[DFT-HSE06] Zn5MgS3Te3 (space group P3m1): computed widest gap near the Fermi level = 1.432 eV, computed gap between filled and empty levels = 1.432 eV
[MACE-MPA-0+D3(BJ) (machine-learned potential)] TlCsTeSe2 (space group C2/m), (010) face, 5.4 Å thick: surface energy = 0.2 J/m²